Simulation summary

hydroxylated m-HfO2(001) at a bridging OH coverage of 7.6 nm⁻², C atom (bonded to 3 H and N; one of 2 alike) of intact adsorbed HNMe2, coverage = 0.95/nm2 | r²SCAN ΔSCF on r²SCAN+rVV10 geometries (remark: its lab check passed, but had no case like this) | C 1s binding energy (referenced to the vacuum level of the adsorbate-free surface, calibrated to one measured line) 290.60 eV
amorphous SiO2 with 4.1 Si-CH3 per nm², C atom (bonded to 2 H, O and C; one of 4 alike) of intact adsorbed Hf(OEt)4, coverage 0.34 per nm² | PBEsol ΔSCF on r²SCAN+rVV10 geometries (remark: its lab check passed, but had no case like this; one small patch, and a learned potential made the glass) | C 1s binding energy (referenced to the vacuum level of the adsorbate-free surface, calibrated to one measured line) 290.89 eV